Computed values

Compound	Space group	Functional	K/G	Longitudinal sound velocity [km s⁻¹]	Transverse speed of sound [km s⁻¹]	Average sound speed v_avg [km s⁻¹]	Debye temperature θD [K]	Theoretical minimum κL [W/m-K]
La₂MoO₅	P4/m	r2SCAN+U	2.61	5.66	2.85	3.19	383	1.0